When a surface C atom (bonded to 3 H, and to C of the adsorbate; 0.3 Å below the adsorbate-free surface's top heavy atom) beside reacted benzaldehyde (turned into C8H9O (with CH3 from the slab, on Si)) on α-cristobalite SiO<sub>2</sub>(101) with OSiMe3 and OH coverages of 2.4 and 2.4 nm⁻² (coverage 0.61 per nm²) is calculated with PBEsol ΔSCF on r2SCAN+rVV10 geometries (remark: its lab check passed, but had no case like this; one of several forms of this termination; other products may be lower), the core-level C 1s binding energy (from the vacuum level of the adsorbate-free surface, calibrated to one measured line) is 289.41 eV.
When a C atom (in C3H9Si; bonded to 3 H and Si; C-Si 1.87 Å) of reacted SiMe3Cl (split into C3H9Si (on O) and Cl (on Hf)) on fluorinated monoclinic HfO<sub>2</sub>(001) surface with 7.6 bridging F atoms per nm² (coverage 0.95 per nm²) is calculated with r2SCAN ΔSCF on r2SCAN+rVV10 geometries (remark: its lab check passed, but had no case like this; one of several forms of this termination; the surface is metastable, as it has a lower form; other products may be lower), the core-level C 1s binding energy (from the vacuum level of the adsorbate-free surface, calibrated to one measured line) is 289.65 eV.
We ran PBEsol ΔSCF on r2SCAN+rVV10 geometries on a C atom (bonded to O and Co; one of 6 alike) of intact adsorbed dicobalt hexacarbonyl tert-butylacetylene on Ir(111), with a quarter layer of O in fcc hollows (2×2) (coverage 0.98 per nm²) (remark: its lab check passed, but had no case like this; at best metastable, as a reacted form is lower) and found that its core-level C 1s binding energy (from the Fermi level, calibrated to one measured line) is 286.51 eV.
We ran PBEsol ΔSCF on r2SCAN+rVV10 geometries on a C atom (bonded to 3 H and C; 1.6 Å above the adsorbate-free surface's top heavy atom) of intact adsorbed C2H6 on Ru(0001)-(2×2) with 0.25 ML of O in hcp sites (coverage 0.99 per nm²) and found that its core-level C 1s binding energy (from the Fermi level, calibrated to one measured line) is 284.02 eV.
When a C atom (bonded to H, 2 C and Ni; one of 8 alike) of intact adsorbed NiCp2 on bare NiSi(010), in the setting Pnma, whose b is the shortest axis (coverage 0.89 per nm²) is calculated with PBEsol ΔSCF on r2SCAN+rVV10 geometries (remark: its lab check passed, but had no case like this; the thin slab distorts; the surface is metastable, as it has a lower form; partly dissociated, with a bond stretched by over 18%; the hole is probably overscreened in this small cell; a charge-transfer final state, so the main line may lie higher), the core-level C 1s binding energy (from the Fermi level, calibrated to one measured line) is 284.70 eV.
When a C atom (bonded to 2 H, C and S) of intact adsorbed EtSH on bare Mo(110) (coverage 0.89 per nm²) is calculated with RPBE ΔSCF on r2SCAN+rVV10 geometries (remark: its lab check passed, but had no case like this; at best metastable, as a reacted form is lower), the core-level C 1s binding energy (from the Fermi level, calibrated to one measured line) is 285.14 eV.
We ran PBEsol ΔSCF on r2SCAN+rVV10 geometries on a C atom (in C3H7Cl2Si; bonded to 2 H, C and Si) of the adsorbed product of the step N-H* + Si(nPr)Cl3 → N-Si(nPr)Cl2* + HCl on NH<sub>2</sub>/NH-terminated β-Si<sub>3</sub>N<sub>4</sub>(0001) with 6.0 NH<sub>2</sub> nm⁻² and 6.0 NH nm⁻² (coverage 0.67 per nm²) (remark: its lab check passed, but had no case like this; the product may have lower forms) and found that its core-level C 1s binding energy (from the vacuum level of the adsorbate-free surface, calibrated to one measured line) is 288.75 eV.
We ran HSE06 ΔSCF on r2SCAN+rVV10 geometries on a C atom (bonded to 2 H, N and C) of gaseous ethylmethylamine (HNEtMe) (isolated molecule) and found that its core-level C 1s binding energy (from the vacuum level, calibrated to one measured line) is 291.35 eV and its core-level C 1s binding-energy shift (relative to C bonded to 4 H in gaseous CH4) is 0.51 eV.
We ran PBEsol ΔSCF on r2SCAN+rVV10 geometries on a C atom (in C4H10Al; bonded to 2 H, C and Al; one of 2 alike) of reacted AlEt3 (split into C4H10AlCl (with Cl from the slab, with no bond to the surface) and C2H5 (on Si)) on Cl-terminated Si(100)-(2×1) (one Cl per dimer atom) (coverage 0.85 per nm²) (remark: its lab check passed, but had no case like this; other products may be lower) and found that its core-level C 1s binding energy (from the vacuum level of the adsorbate-free surface, calibrated to one measured line) is 288.46 eV.
When a C atom (in C12H33HfN4; bonded to 3 H and N; one of 4 alike) of reacted Hf(NEtMe)4 (turned into C12H33HfN4 (with H from the slab, on O and Zr)) on hydroxylated (-111) surface of monoclinic ZrO<sub>2</sub> with 4.5 bridging OH groups per nm² (coverage 0.75 per nm²) is calculated with HSE06 ΔSCF on r2SCAN+rVV10 geometries (remark: its lab check passed, but had no case like this; other products may be lower), the core-level C 1s binding energy (from the vacuum level of the adsorbate-free surface, calibrated to one measured line) is 290.25 eV.
We ran PBEsol ΔSCF on r2SCAN+rVV10 geometries on a C atom (in CH3S; bonded to 3 H and S; one of 2 alike) of reacted Me2S2 (split into 2 × CH3S (on Cu)) on adsorbate-free Cu(111) (coverage 1.14 per nm²) (remark: its lab check passed, but had no case like this; other products may be lower) and found that its core-level C 1s binding energy (from the Fermi level, calibrated to one measured line) is 284.46 eV.
We ran PBEsol ΔSCF on r2SCAN+rVV10 geometries on a C atom (in a molecule with no bond to the surface; bonded to 2 H and 2 C; one of 2 alike) of intact adsorbed Ru(EtCp)2 on InGaZnO<sub>4</sub> (amorphous, 6.9 surface OH per nm²) (coverage 0.86 per nm²) (remark: its lab check passed, but had no case like this; one small patch, and a learned potential made the glass; the surface is metastable, as it has a lower form) and found that its core-level C 1s binding energy (from the vacuum level of the adsorbate-free surface, calibrated to one measured line) is 290.03 eV.
We ran r2SCAN ΔSCF on r2SCAN+rVV10 geometries on a C atom (bonded to 3 H and Al; one of 4 alike) of gaseous chlorodimethylaluminium dimer ([AlMe2Cl]2) (isolated molecule) (remark: its lab check passed, but lacked some of these elements) and found that its core-level C 1s binding energy (from the vacuum level, calibrated to one measured line) is 289.53 eV, its core-level C 1s binding-energy shift (relative to C bonded to 4 H in gaseous CH4) is -1.31 eV, its initial-state part of the C 1s shift (relative to C bonded to 4 H in gaseous CH4) is -0.31 eV and its final-state (screening) part of the C 1s shift (relative to C bonded to 4 H in gaseous CH4) is -1.00 eV.
When a C atom (bonded to 2 H and 2 C) of gaseous (2,4-dimethylpentadienyl)(ethylcyclopentadienyl)ruthenium (Ru(EtCp)(dmpd)) (isolated molecule) is calculated with HSE06 ΔSCF on r2SCAN+rVV10 geometries (remark: its lab check passed, but lacked some of these elements), the core-level C 1s binding energy (from the vacuum level, calibrated to one measured line) is 290.52 eV and the core-level C 1s binding-energy shift (relative to C bonded to 4 H in gaseous CH4) is -0.32 eV.
We ran HSE06 ΔSCF on r2SCAN+rVV10 geometries on a C atom (in CH3; bonded to 3 H, and to Al of the surface) of reacted SiMe3(OMe) (split into C3H9OSi (on Al and O) and CH3 (on Al)) on bare α-Al2O3(0001) (coverage 0.73 per nm²) (remark: its lab check passed, but had no case like this; other products may be lower) and found that its core-level C 1s binding energy (from the vacuum level of the adsorbate-free surface, calibrated to one measured line) is 288.11 eV.
When a C atom (bonded to 3 H and C) of intact adsorbed SiMe3(OEt) on bare (100) face of TiN (coverage 0.86 per nm²) is calculated with RPBE ΔSCF on r2SCAN+rVV10 geometries (remark: its lab check passed, but had no case like this; the hole is probably overscreened in this small cell), the core-level C 1s binding energy (from the Fermi level, calibrated to one measured line) is 286.32 eV.